DFT results

TiMoSe2Te2, sheet by MS2 => density of states within about 0.2 eV of the Fermi level 0.568 states/eV per atom
NbS6Sn2 (P-3m1, trigonal) by PBEsol => density of states within about 0.2 eV of the Fermi level 0.260 states/eV per atom
N2NbTi (P4/mmm, tetragonal), +1.6% uniaxial strain along [001] by AM05 (remark: doubtful: the k-mesh, or the interpolation on it, may be too coarse) => density of states within about 0.2 eV of the Fermi level 0.469 states/eV per atom, mean Fermi velocity 7.552 10⁵ m/s
Pd3PtSi4 (Pm, monoclinic), +3.6% biaxial strain in the (010) plane, other dimensions held by AM05 => density of states within about 0.2 eV of the Fermi level 0.291 states/eV per atom